Formula, Case, Functional, Remark, Result
reaction N₂H₄* + F* → NH₂NH* + HF* on the W(110) surface, -, rev-vdW-DF2, not checked against measurements, reaction energy (each species adsorbed separately) 0.28 eV
amorphous Al₂O₃ with 7.2 OH/nm², "reaction SiMe(NMe2)3 → SiMe(NMe2)2* + NMe2* (SiMe(NMe2)3 = tris(dimethylamino)(methyl)silane), 1.11 nm² supercell", ωB97M-V//r²SCAN+rVV10, not checked against measurements; one patch of a glass that a learned potential made; other bonds change too; the slab has a lower form, reaction energy (from the separated reactants to the adsorbed products) -1.31 eV
"CHC(a) → CH(a) + C(a) on RuSi(110) (CsCl prototype, Ru/Si termination)", -, optB88-vdW//rev-vdW-DF2, not checked against measurements, reaction energy (each species adsorbed separately) 0.44 eV
surface reaction CNH₂(a) → CNH(a) + H(a) on the Si termination of hexagonal MoSi₂(101̄1), -, optB88-vdW//rev-vdW-DF2, not checked against measurements, reaction energy (each species adsorbed separately) -0.29 eV
reaction Co(tmeda)Cl* + Al(CH3)2Cl2* → Co(tmeda)(CH3)Cl* + Al(CH3)Cl2* on Al/Co-terminated CoAl(110), tmeda: tetramethylethylenediamine, r²SCAN+rVV10//rev-vdW-DF2, this method puts whole depositions too far uphill; the energy of spin polarization is rev-vdW-DF2's; a bond is so stretched that an adsorbate may be little more than its pieces; a pose with a barely broken bond is lower; the slab's lower magnetic state isn't used, reaction energy (each species adsorbed separately) 0.75 eV
dissociation of SiBr₂I* into SiBrI* and Br* on the Si-terminated TiSi(210) surface (lattice parameters b < c < a), -, r²SCAN+rVV10//rev-vdW-DF2, not checked against measurements, reaction energy (each species adsorbed separately) -0.19 eV
amorphous HfO2 with 6.7 OH per nm², "reaction O-H* + HfCp(OMe)3 → O-Hf(C5H5)(OMe)2* + MeOH (HfCp(OMe)3 = (cyclopentadienyl)trimethoxohafnium) at a full inhibitor layer of bis(dimethylamino)dimethylsilane (bound by SiMe2(NMe2)2 + H* → SiC4H12N* + C2H7N; 1.7 per nm²), 1.19 nm² cell", optB88-vdW//r²SCAN+rVV10, not checked against measurements; includes a rearrangement of the surface; one patch of a glass that a learned potential made, reaction energy (from the separated reactants to the adsorbed products) -1.04 eV; reaction energy (from the separated reactants to the separated products) -0.34 eV
amorphous Si3N4 with 4.3 NH2 and 4.3 NH per nm², "reaction N-H* + GeH4 → N-GeH3* + H2, 1.16 nm² cell", r²SCAN+rVV10, not checked against measurements; its edge-sharing tetrahedra may be unusually reactive; one patch of a glass that a learned potential made; the slab has a lower form, reaction energy (from the separated reactants to the adsorbed products) -0.09 eV; reaction energy (from the separated reactants to the separated products) 0.02 eV; desorption energy of the gaseous product 0.10 eV